Within DFT (LDA), orthorhombic Ga2Al3As3Sb2 (space group Imm2, #44) (+3% biaxial strain in (001), no Poisson relaxation) is found to have a computed smallest direct gap of 0.325 eV.